Simulation summary

Formula & Symmetry & Case & Functional & Nuclear quadrupole coupling constant CQ of ⁷³Ge [MHz] & N↑ − N↓ in the atom's Voronoi cell [electrons] \\
\hline
4H-silicon carbide & P63mc & complex of germanium on the silicon site and a carbon vacancy, 4H polytype, charge -1, spin 1/2, on the hexagonal site of C and the hexagonal site of Si, about C1 symmetry, nucleus: Ge with 3 C at 1.99 to 2.02 Å, part of the defect, 2.97 Å from the atom with the most spin & r2SCAN on HSE06 geometries & 42.4 & 0.082 \\